formula  space group  method  average volume per atom [Å^3/atom]
Ga2Al2As3Sb  P3m1  HSE  24.4